First-principles data

RPBE ΔSCF on r²SCAN+rVV10 geometries predicts that a surface Si atom (bonded to 4 Ni and Si, and to Ti of the adsorbate; 0.2 Å above the adsorbate-free surface's top heavy atom) beside intact adsorbed TiCl4 on clean NiSi(010) (Pnma setting, b the shortest axis) (surface coverage 0.89 nm⁻²) (remark: its lab check passed, but had no case like this; the thin slab distorts; the surface is metastable, as it has a lower form; may be in another magnetic state; at best metastable, as a reacted form is lower) has a binding energy of the Si 2p3/2 photoemission line (zero at the Fermi level, calibrated using one measured line) of 98.83 eV and a XPS chemical shift of Si 2p3/2 from the substrate component of -0.85 eV.